## Bi2In8Ag [C2/m], -3.6% biaxial strain in the (100) plane, other dimensions held
PBEsol results
average nearest-neighbor distance: 3.011 Å
d_min(Bi–first shell): 3.161 Å
longest center-to-vertex distance in the Bi coordination polyhedron: 3.847 Å

## Ni2FePt2Si2 [C2/m], spins 120° spiral
PBEsol results
average nearest-neighbor distance: 2.358 Å

## Mo2Co4ZrTa [P-4m2], on the lattice of TaNbCo4Mo2
r²SCAN results
average nearest-neighbor distance: 2.570 Å
mean Zr-site bond distance (CN = 8): 2.615 Å

## TaNb2TiC4 [P2/m], +2.4% shear strain between [100] and [010]
r²SCAN results
average nearest-neighbor distance: 2.199 Å
d_min(Nb–first shell): 2.215 Å
longest center-to-vertex distance in the Nb coordination polyhedron: 2.253 Å

## AlGa4AsP4 [Imm2], +6.75% shear strain between [100] and [010]
HSE06 results
average nearest-neighbor distance: 2.377 Å
d_min(Ga–first shell): 2.371 Å
longest center-to-vertex distance in the Ga coordination polyhedron: 2.428 Å

## V2La2B3 [C2/m], on the lattice of La2V2C3
r²SCAN results
average nearest-neighbor distance: 2.183 Å
average first-shell bond length around the B site: 2.027 Å

## Au2MnSc [P4/mmm], on the lattice of ScMnPt2
PBEsol results
average nearest-neighbor distance: 2.755 Å
mean Au-site bond distance (CN = 12): 2.794 Å

## Pb5S2SeTe2 [I4mm], +2.4% biaxial strain in the (110) plane, other dimensions held
r²SCAN results
average nearest-neighbor distance: 2.936 Å
d_min(Se–first shell): 2.848 Å
longest center-to-vertex distance in the Se coordination polyhedron: 3.204 Å

## TaSSe [R3m], on the lattice of ReSSe
rev-vdW-DF2 results
average nearest-neighbor distance: 2.480 Å
mean Ta-site bond distance (CN = 6): 2.502 Å

## Sr3Sc4O9 [R3], on the lattice of Sr3Lu4O9
HSE06 results
average nearest-neighbor distance: 2.224 Å
mean Sc-site bond distance (CN = 6): 2.217 Å

## Na2Ba2UO2S4 [P-1], +4.5% biaxial strain in the (001) plane, other dimensions held
r²SCAN results
average nearest-neighbor distance: 2.492 Å
d_min(Na–first shell): 2.619 Å
longest center-to-vertex distance in the Na coordination polyhedron: 2.619 Å

## Ga4N2PSb [R3m], on the lattice of Al4N2PSb
r²SCAN+rVV10 results
average nearest-neighbor distance: 2.119 Å
average first-shell bond length around the Ga site: 2.044 Å